Computed values

bilayer of GaSe-type GaInSe2 (Se-In-Ga-Se from the bottom) on ZrSe2 in AbC AccA stacking, stacking sequence read from the bottom up, capital letters denote anions, lattice-matched by strain; optB86b-vdW (remark: not checked against measurements; sensitive to the choice of valence shells); vdW gap d_vdW (atomic plane to atomic plane) 3.051 angstrom
parallel-stacked bilayer MoSi₂N₄ (AbBcBbA BcCaCcB), εxx = εyy = +4%, atomic planes listed from the bottom, A/B/C for anions and a/b/c for cations; optB86b-vdW (remark: not checked against measurements); vdW gap d_vdW (atomic plane to atomic plane) 2.959 angstrom; electrostatic potential difference (vacuum above minus vacuum below) 215.7 mV; rigid-layer shear (C) mode frequency 20.4 1/cm; wavenumber of the rigid-layer breathing mode 33.5 1/cm; mean on-site electrostatic potential of the top layer with respect to that of the bottom layer 211.1 mV